Compound & Symmetry & Case & Theory & Remark & Voronoi spin population of the atom [electrons] \\
\hline
4H-silicon carbide & P6$_{3}$mc, #186 & Ti$_{Si}$–Si$_{C}$ center, 4H polytype, charge +3, spin 1/2, on the quasi-cubic site of C and the quasi-cubic site of Si, about Cs symmetry, nucleus: C with 4 Si at 1.87 to 1.90 Å, 3.74 Å from the atom with the most spin, mean of 2 alike & r²SCAN on HSE06 geometries & the ground state is unsure & 0.011 \\